First-principles data

h-Al2Ti
functional: mBEEF
density of states within about 0.4 eV of the Fermi level: 0.437 states/eV per atom

monoclinic AlGa2PAs2 (C2), neutral point defect V_As (site 3 of 4), 48-atom supercell
functional: PBEsol+D3
remark: doubtful: the moment doesn't fit the electron count, so bands are partly filled on this k-mesh
net spin moment of the cell: 0.736 μB
largest spin moment on one atom: 0.236 μB

rhombohedral Bi3ScS6 (R-3), point defect As_S (site 2 of 2), 1 of 24 replaced
functional: DFT-HSE06
calculated widest gap near the Fermi level: 1.093 eV
net spin moment of the cell: 1 μB
largest spin moment on one atom: 0.429 μB

rhombohedral Pt3CoSe8 (R-3m), sheet, 1 ML
functional: DFT-PBEsol
work function: 5.49 eV

tetragonal Al3Zr12Hf (P4/mmm), neutral point defect Hf_Al (site 1 of 2), 32-atom cell, chemical potentials of the pure elements
functional: DFT-PBEsol
formation energy: 1.85 eV

Ba2La2ZnW2O12 (R-3), neutral La interstitial, 38-atom cell, from the pure elements
functional: DFT-r2SCAN
formation energy: 2.47 eV

FePt2 (P63/mmc), (11-20) surface, 8.6 Å film
functional: PBEsol+DMFT
largest lasting moment of a d shell in the paramagnet: 2.976 μB
largest instantaneous moment of a d shell: 3.090 μB

monoclinic YNaP2O7 (P2_1), point defect Sb_P (site 1 of 2), 1 of 8 replaced
functional: DFT-PBEsol
substitution energy: 5.14 eV

tetragonal AlAgAu2Te4 (I-42m)
functional: DFT-r2SCAN
density of states within about 0.4 eV of the Fermi level: 0.526 states/eV per atom

RuIrCu (P4/nmm), (001) surface, 10.8 Å film
functional: DFT-PBEsol
density of states within about 0.2 eV of the Fermi level: 1.010 states/eV per atom

orthorhombic Pt6Fe2V (Fmmm)
functional: MACE-MPA-0 (machine-learned potential)
shear modulus (Hill average): 93.43 GPa
Young's modulus (Hill average): 247.6 GPa
highest zone-centre vibration of the computed cell: 263.4 cm⁻¹
Poisson's ratio (Hill average): 0.325
longitudinal speed of sound in a polycrystal: 4.617 km/s
transverse speed of sound in a polycrystal: 2.351 km/s

monoclinic In2Co3O8 (C2/m), neutral point defect V_In, 26-atom cell, chemical potentials of the pure elements
functional: DFT-HSE06
remark: doubtful: it includes the strain energy of another functional's geometry
formation energy: 6.74 eV

monoclinic Nb2PdS6 (C2/m)
functional: r²SCAN-L
density of states within about 0.4 eV of the Fermi level: 0.151 states/eV per atom

double perovskite NaCs2SbCl6 (Fm-3m), neutral point defect V_Cl, 40-atom supercell
functional: DFT-r2SCAN
calculated gap between filled and empty levels: 1.212 eV

tetragonal MoNb14Ta (P4/mmm), neutral point defect N_i, 32-atom supercell
functional: GAM
density of states within about 0.4 eV of the Fermi level: 1.154 states/eV per atom

triclinic RbSO4F (P-1), point defect P_S, with 25% phosphorus
functional: DFT (LDA)
calculated widest gap near the Fermi level: 2.485 eV
calculated gap between filled and empty levels: 0.176 eV